DFT results

GaInPSb on InAs at −0.8% strain, cation first, with P–Ga pairs by our DFT code (r²SCAN) (remark: positive if it keeps its carrier in the second material) => valence band offset -0.327 eV, conduction band offset 0.295 eV
NaGaF4 (sodium gallium fluoride) in Cmcm, orthorhombic by r²SCAN => density 3.61 g/cm³, energy above competing phases 14 meV/atom, cohesive energy 4.20 eV/atom
CuI with Li impurities at 10^15.1 cm⁻³, grown at 280 °C under conditions corresponding to 0.86 on a scale from anion-poor (0) to anion-rich (1) by HSE (33% exact exchange) defect energies in mass action => log10 of the holes per cm³ 20.36, log10 of the compensating charge per cm³ 12.33, log10 of the solubility per cm³ 20.55, supersaturation -0.598 eV
K2BeZnP2 in Pmmn by r²SCAN+rVV10 => magnetic moment 0.0 μB/atom
ScTi3Sb (scandium titanium antimonide) in P4/nmm, tetragonal by r²SCAN+rVV10 => magnetic moment 0.0 μB/atom
BaSrAuSn in F-43m, (331) surface by r²SCAN (remark: perhaps lowered by a distortion) => surface energy 0.5 J/m2
RbPbBiF6 (rubidium lead bismuth fluoride) in Cmcm, orthorhombic by r²SCAN => volume 17 Å³/atom
La3Ni4Si4 in I4/mmm by r²SCAN => magnetic moment 0.0 μB/atom
Li5SiN3 in C2/m, monoclinic by HSE => calculated band gap 3.6 eV
BaZnO2 in P3121 by the study of doping limits (r²SCAN, against HSE06's band edges) => n-type doping limit below the conduction-band bottom 0.37 eV, p-type doping limit above the valence-band top 0.42 eV
ZnSc2Ga2O7 (zinc scandium gallium oxide) in R3m, rhombohedral, (11-20) surface by r²SCAN => ionization potential 5.9 eV
Σ5(310) symmetric tilt grain boundary of Ni doped with Hf by VASP (PBEsol) => work of separation 5.09 J/m², segregation energy -1.79 eV per solute, embrittling potency -1.05 eV per solute, segregation energy of the least bound solute -1.79 eV